Calculated properties

Sb substituted for Si at the Ta-terminated WC-type TaN(0001) // Pnma NiSi(010) coincidence interface, substituting for Si 3.0 Å from the interface plane, one solute atom per 1.42 nm², matched at 5:19 surface cells, rotated by 7.4°, TaN strained by 3.5% and -3% / r²SCAN (remark: not checked against measurements; an idealized interface, with no sites tried inside the TaN) / segregation energy relative to a substitutional site in bulk NiSi (negative = favorable segregation) -0.42 eV
Co substituting for Si at the (101) twin boundary in MnP-type NiSi, one solute atom per 1.01 nm² / r²SCAN (remark: not checked against measurements; the solute relaxes over 1 Å off that site) / lowest segregation energy, referenced to a substitutional site in bulk NiSi (negative values favour segregation) -0.07 eV